Simulation summary

PET-OMat-S+D3(BJ) (machine-learned potential) run on Cs2O (11-20) (R-3m, #166), d_slab = 4.3 Å finished: surface energy per unit area = 0.19 J m-2
GGA-PBE run on AlH3 (R-3c), (11-20) surface, 8.8 Å film finished: EA = 4.31 eV
DFT-LDA run on Mo4S2Se5Te (P3m1), N substituting for S (site 1 of 2), 1 in 6 (remark: doubtful: it includes the strain energy of another functional's geometry) finished: substitutional energy = 1.59 eV
PBE+D3(BJ) run on Al4P3As (11-20) (R3m, #160), d_slab = 5.9 Å finished: ionization energy = 5.49 eV
MACE-MPA-0 (machine-learned potential) run on Zr4CoAu (I422), (100) surface, 10.0 Å film finished: surface energy per unit area = 1.56 J m-2
HSE06@PBE run on PbFCl-type SrFBr (1 0 0), d_slab = 6.3 Å finished: calculated direct gap Eg,dir = 4.924 eV
GGA-PBEsol run on MoWN2 (P3m1, #156), titanium at the molybdenum position (site 2 of 2), site fraction 1/8 finished: density of states N(E) averaged over approximately EF ± 0.4 eV = 0.375 states/eV per atom
WC run on B1 InN (0 0 1), d_slab = 11.6 Å (remark: doubtful: it includes the strain energy of another functional's geometry) finished: surface energy per unit area = 0.90 J m-2